## Y3Ru4Ga4 (I-43m)
DFT-r2SCAN results
Ru–Ga nearest-neighbor distance: 2.37 Å
Y–Ga nearest-neighbor distance: 3.10 Å

## PuIn3Br6 (P21/c, no. 14)
r2SCAN+U results
Pu–Br nearest-neighbor distance: 2.88 Å
In–Br nearest-neighbor distance: 3.18 Å

## CuPt2Ni7 (P-1, no. 2)
DFT-r2SCAN results
minimum Ni–Ni interatomic distance: 2.49 Å
Ni–Pt nearest-neighbor distance: 2.51 Å
Ni–Cu nearest-neighbor distance: 2.53 Å

## Zr6ZnSn (Pm-3)
DFT-r2SCAN results
minimum Zr–Zr interatomic distance: 2.73 Å
Zr–Zn nearest-neighbor distance: 3.10 Å
Zr–Sn nearest-neighbor distance: 3.12 Å

## MnRaS3 (P63/mmc, no. 194)
DFT-r2SCAN results
Mn–S nearest-neighbor distance: 2.35 Å
Ra–S nearest-neighbor distance: 3.42 Å

## SnNiHo (Pnma, no. 62)
DFT-r2SCAN results
Ni–Sn nearest-neighbor distance: 2.57 Å
Ho–Ni nearest-neighbor distance: 2.98 Å

## AuBa8N2 (C2/m, no. 12)
r2SCAN+rVV10 results
Ba–N nearest-neighbor distance: 2.46 Å
Ba–Au nearest-neighbor distance: 3.23 Å

## SbSCl (Pnma, no. 62)
r2SCAN+rVV10 results
Sb–S nearest-neighbor distance: 2.49 Å
Sb–Cl nearest-neighbor distance: 2.80 Å

## Ag3TeS3Cl (R3m, no. 160)
r2SCAN+rVV10 results
Te–S nearest-neighbor distance: 2.38 Å
Ag–S nearest-neighbor distance: 2.51 Å
Ag–Cl nearest-neighbor distance: 2.67 Å

## AgNaS5 (P2/c, no. 13)
r2SCAN+rVV10 results
minimum S–S interatomic distance: 2.06 Å
Ag–S nearest-neighbor distance: 2.40 Å
Na–S nearest-neighbor distance: 2.78 Å

## UPb2RbBr8 (P2/m, no. 10)
r2SCAN+U results
U–Br nearest-neighbor distance: 2.92 Å
Pb–Br nearest-neighbor distance: 2.96 Å
Rb–Br nearest-neighbor distance: 3.33 Å

## Cr8InCd3S16 (R3m, no. 160)
DFT-r2SCAN results
Cr–S nearest-neighbor distance: 2.41 Å
Cd–S nearest-neighbor distance: 2.49 Å
In–S nearest-neighbor distance: 2.49 Å

## ZnCo3O7 (R-3)
r2SCAN+U results
Co–O nearest-neighbor distance: 1.82 Å
Zn–O nearest-neighbor distance: 1.94 Å

## TmHo3Na4Se8 (R-3m, no. 166)
r2SCAN+rVV10 results
Tm–Se nearest-neighbor distance: 2.83 Å
Ho–Se nearest-neighbor distance: 2.84 Å
Na–Se nearest-neighbor distance: 2.99 Å

## Pd2Rb3O6 (R-3, no. 148)
DFT-r2SCAN results
Pd–O nearest-neighbor distance: 2.00 Å
Rb–O nearest-neighbor distance: 2.78 Å

## SrRa2N2 (P-3m1, no. 164)
r2SCAN+rVV10 results
Ra–N nearest-neighbor distance: 2.64 Å
Sr–N nearest-neighbor distance: 2.81 Å

## IrY6Sb2 (P-62m, no. 189)
r2SCAN+rVV10 results
Y–Ir nearest-neighbor distance: 2.87 Å
Y–Sb nearest-neighbor distance: 3.19 Å

## Pt2PdRh (R-3m, no. 166)
DFT-r2SCAN results
Rh–Pt nearest-neighbor distance: 2.74 Å
minimum Pd–Pd interatomic distance: 2.76 Å

## ZnCu2Mg4 (R-3m, no. 166)
DFT-r2SCAN results
Mg–Cu nearest-neighbor distance: 2.64 Å
Mg–Zn nearest-neighbor distance: 2.77 Å

## LiCsSbCl6 (P312, no. 149)
r2SCAN+rVV10 results
Sb–Cl nearest-neighbor distance: 2.52 Å
Li–Cl nearest-neighbor distance: 2.55 Å
Cs–Cl nearest-neighbor distance: 3.42 Å

## Ni12Ti3Sb (P4/mmm, no. 123)
DFT-r2SCAN results
minimum Ni–Ni interatomic distance: 2.51 Å
Ti–Ni nearest-neighbor distance: 2.51 Å
Ni–Sb nearest-neighbor distance: 2.55 Å

## C4HClN2S2 (P21/c, no. 14)
r2SCAN+rVV10 results
C–H nearest-neighbor distance: 1.08 Å
C–N nearest-neighbor distance: 1.16 Å
minimum C–C interatomic distance: 1.37 Å
N–S nearest-neighbor distance: 1.63 Å
C–Cl nearest-neighbor distance: 1.72 Å
C–S nearest-neighbor distance: 1.74 Å

## C7H10CoN2O11 (P-1, no. 2)
r2SCAN+U+rVV10 results
H–O nearest-neighbor distance: 0.97 Å
H–C nearest-neighbor distance: 1.08 Å
N–O nearest-neighbor distance: 1.22 Å
C–O nearest-neighbor distance: 1.26 Å
minimum C–C interatomic distance: 1.37 Å
Co–O nearest-neighbor distance: 2.03 Å

## CaSrGeS4 (P21/m, no. 11)
DFT-r2SCAN results
Ge–S nearest-neighbor distance: 2.18 Å
Ca–S nearest-neighbor distance: 2.85 Å
Sr–S nearest-neighbor distance: 2.97 Å

## Co2VO7P (Cm, no. 8)
r2SCAN+U results
P–O nearest-neighbor distance: 1.53 Å
V–O nearest-neighbor distance: 1.71 Å
Co–O nearest-neighbor distance: 2.02 Å

## PtRhMg4Si2 (P-6m2, no. 187)
DFT-r2SCAN results
Pt–Si nearest-neighbor distance: 2.44 Å
Rh–Si nearest-neighbor distance: 2.44 Å
minimum Mg–Mg interatomic distance: 2.79 Å
Mg–Pt nearest-neighbor distance: 2.84 Å

## Ba2AgAu (Pmc21)
DFT-r2SCAN results
Ag–Au nearest-neighbor distance: 3.00 Å
Ba–Ag nearest-neighbor distance: 3.42 Å
Ba–Au nearest-neighbor distance: 3.45 Å

## Hg2SrCl6 (C2/m, no. 12)
r2SCAN+rVV10 results
Hg–Cl nearest-neighbor distance: 2.39 Å
Sr–Cl nearest-neighbor distance: 2.90 Å

## Cu2EuKTe4 (P4mm, no. 99)
r2SCAN+rVV10 results
Cu–Te nearest-neighbor distance: 2.62 Å
minimum Te–Te interatomic distance: 3.11 Å
Eu–Te nearest-neighbor distance: 3.28 Å
K–Te nearest-neighbor distance: 3.48 Å

## Lu2GeI2 (R-3m, no. 166)
r2SCAN+rVV10 results
Lu–Ge nearest-neighbor distance: 2.81 Å
Lu–I nearest-neighbor distance: 3.09 Å

## ordered Ba0.5Ca0.5In0.5Ga0.5 (F-43m, no. 216)
DFT-r2SCAN results
Ba–Ga nearest-neighbor distance: 3.45 Å
Ba–In nearest-neighbor distance: 3.45 Å
Ca–In nearest-neighbor distance: 3.45 Å

## CaBiIrO6 (P-31c)
DFT-r2SCAN results
Ir–O nearest-neighbor distance: 1.92 Å
Ca–O nearest-neighbor distance: 2.28 Å
Bi–O nearest-neighbor distance: 2.30 Å